Crystal; Symmetry; Case; Method; Remark; Frequency up to which the spectral thermal conductivity integrates to 50% of κ_lat [THz]; Phonon mean free path (MFP) at which cumulative κ reaches 50% of the total [nm]
Ge; -; substitutional Sb impurity, defect charge +1, conc. 1E20 cm-3, temp. 300 K, relaxation-time approx., w/o free-carrier scattering; PBEsol (partly with r2SCAN force constants) + T-matrix and Boltzmann transport; "the same calculation in r2SCAN missed its lab check on dopants that give free carriers; the host's gap nearly or wholly closes in this functional"; 1.1; 620
3C-SiC; F4̄3m, cubic; Nb dopant on a C site, charge state +3, off-site Nb (interstitial–vacancy-like), free-carrier scattering neglected, defect concentration 1×10²⁰ cm⁻³, 300 K, RTA; HSE06 (partly with r2SCAN force constants) + T-matrix and Boltzmann transport; "the same calculation in r2SCAN missed its lab check on dopants that give free carriers; the defect's scattering is probably a little low; may not be converged in the phonon mesh"; 1.9; 3400
ZnO; -; Zr dopant on a Zn site, defect charge +2, conc. 1E20 cm-3, temp. 300 K, relaxation-time approx., w/o free-carrier scattering; HSE06 (partly with r2SCAN force constants) + T-matrix and Boltzmann transport; "the same calculation in r2SCAN missed its lab check on dopants that give free carriers; the defect's scattering is probably a little low; the change in the bonds probably reaches beyond the atoms calculated"; 2.1; 100
C; Fd3̄m, cubic; interstitial Si atom, 1 × 10²⁰ cm⁻³ defects in the -1 charge state, 1 unpaired electron each, at 300 K in the relaxation time approximation, excluding scattering by free carriers; r2SCAN + T-matrix and Boltzmann transport; "this method missed its lab check on dopants that give free carriers; leaves out scattering by the defect's spin or reorientation"; 5.0; 1700